[r2SCAN] CuIn5Zr (P4/mmm, #123): basal-plane ρe-ph at 300 K = 39.51 uOhm cm, c-axis resistivity due to electron-phonon scattering at 300 K = 61.94 uOhm cm, electron-phonon coupling strength λ = 0.870, conduction-electron mean free path at 300 K = 4.053 nm
[MACE-MPA-0 (machine-learned potential)] Ca8GeP2Sn (I4/mmm, #139): average volume per atom = 29.9 A^3/atom
[MACE-MPA-0 (machine-learned potential)] Sr4ZnAu (P4/mmm): formation energy = -0.27 eV/atom
[HSE06] Zn2GaPN4 (I-4): unit-cell parameter a = 4.479 Å, unit-cell parameter c = 8.474 Å, D_calc = 5.617 g/cm3, avg. NN distance rNN = 1.786 Å, distance from gallium to the closest atom in its first coordination shell = 1.930 Å, maximum first-shell Ga–neighbour separation r_max = 1.930 Å
[BLYP] CaH4NaRb (I4mm, #107): lowest zone-center optical phonon frequency (negative if imaginary) = -206.8 cm^-1
[MACE-MPA-0 (machine-learned potential)] W4Ru3 (R3m): K0 = 275 GPa
[PET-OMat-S (machine-learned potential)] Au3TaTe4 (P-43m): average volume per atom = 32.4 A^3/atom
[PET-MAD-S 1.6 (machine-learned potential)] Bi2In2Sn (C2/m, #12), (100) biaxial strain, ε = -1% (remark: doubtful: it relaxed to a cell whose proportions differ from the given one's by over 8%): energy relative to the unstrained structure = 0.020 meV atom⁻¹, mean in-plane stress σ∥ (positive = tensile) = 0.005 GPa